Calculated properties

Crystal, Symmetry, Case, Functional, Formation energy [eV atom⁻¹]
Mn1 O5 Sr2 Y1, Pnma, -, r2SCAN+U, -2.99
As1 Ir1 O5, P2₁2₁2, -, r2SCAN+rVV10, -1.00
F2 Mg3 Mo2 O8, R3̄m, -, r2SCAN+rVV10, -2.67
HfSn3, Pmma, -, r2SCAN, -0.04
ordered Sn₀.₈Si₀.₂, P3̄, -, r2SCAN, 0.09
Ba3 Rh1 Se5, P1̄, -, r2SCAN, -1.71
Cd1 Ni1 O2, R3̄m, -, r2SCAN+U, -1.21
P2 V1, C2/m, -, r2SCAN+rVV10, -0.69
Ti2MoN4, Pnnm, -, r2SCAN, -1.28
BaSrTiF6, P21/c, -, r2SCAN+U, -3.89
Mo1 Si2 Ti1, Pmc2₁, non-spin-polarized, r2SCAN, -0.58
Ag1 Fe2 Pd1, P4/mmm, -, r2SCAN, 0.04
ZrCoPd2, Cm, -, r2SCAN, -0.56
Nb1 O6 Sr1 W1, P4mm, -, r2SCAN, -2.83
Al9P, Cmc21, no spin, r2SCAN, -0.05
Ag1 Ga2 O6 Zr1, P2/c, -, r2SCAN, -2.15